Simulation summary

| crystal | space group | case | functional | remark | result |
|---|---|---|---|---|---|
| gaseous Mo(CH3O)(OH)F2 | - | - | PW6B95-D3(BJ)//ωB97X-D3(BJ) | - | energy of the singlet relative to the triplet 31.9 kJ/mol |
| 3-cation-layer free-standing (0001) slab of hexagonal wurtzite AlN (P63mc) | - | 2×2 cell, with 3 × (F⁻ added on the positive face and H⁺ added on the negative face) per 33 Å² cell | r2SCAN+rVV10 | not checked against measurements | change from the bulk in the spacing between cation layers 1 and 2 (counted from the polarization's positive face) 0.3 %; change from the bulk in the spacing between cation layers 2 and 3 (counted from the polarization's positive face) 0.4 % |
| 2×1 reconstruction of the clean Si(001) surface | - | reaction Si2H6(g) → Si2H5* + H* (dissociative adsorption) at the two atoms of one dimer (bare Ge and bare Ge), 2.36 nm² cell | HSE06-D3(BJ)//r2SCAN+rVV10 | not checked against measurements | adsorption energy before reaction (negative if bound) -0.80 eV; reaction energy (from the separated reactants to the product) -2.08 eV |
| the gas-phase protolysis SiH(CH3)3 + N2H4 → Si(CH3)3(NHNH2) + H2 | - | - | r2SCAN-D4//ωB97X-D3(BJ) | - | reaction enthalpy at 298 K -52.7 kJ/mol |
| tetragonal Ti$_2$N | P4$_2$/mnm, no. 136 | Cu$_\text{i}$ defect | r2SCAN | - | magnetic moment of Cu 0.0 μB; relaxation volume 10.1 Å³; shortest Cu-Ti distance 2.25 Å; shortest Cu-N distance 2.64 Å |
| amorphous HfO$_2$ film surface with an areal OH density of 6.7/nm² | - | reaction O-H* + HfCpCl3 → O-Hf(C5H5)Cl2* + HCl (HfCpCl3 = trichloro(cyclopentadienyl)hafnium), 1.19 nm² cell, gas at 10 Pa | transition-state theory on rev-vdW-DF2//r2SCAN+rVV10 | this method missed its lab check on sticking probabilities; from a constrained structure, not a true saddle; one patch of a glass that a learned potential made; with estimated vibrations | log10 of the net rate per site in s⁻¹, ignoring competing reactions (150 °C) 1.5; log10 of the net rate per site in s⁻¹, ignoring competing reactions (250 °C) 3.5; log10 of the net rate per site in s⁻¹, ignoring competing reactions (350 °C) 3.9; log10 of the net rate per site in s⁻¹, ignoring competing reactions (450 °C) 3.5 |
| orthorhombic RhSi | Pnma, no. 62 | N$_\text{i}$ defect, most stable site, N next to 3 Si and 1 Rh, N taken from NH3 with release of H2 | PBEsol on rescaled r2SCAN geometries | not checked against measurements | solution energy (without zero-point energy) 3.19 eV; solution energy (with zero-point energy from r2SCAN) 2.80 eV |
| Zr-doped o-HfO$_2$ (Pca2₁) at 50% of the cation sites, with the dopants layered in successive adjacent cation planes perpendicular to b | - | stress-free, Hf16Zr16O64 cell, uniform polarization reversal through the tetragonal structure | r2SCAN+rVV10 | not checked against measurements | switching barrier 62.7 meV per formula unit; energy of the reversed state relative to the start, with the dopants left in place 0.0 meV per formula unit; spontaneous polarization (half the charge switched along c) 53.6 μC/cm² |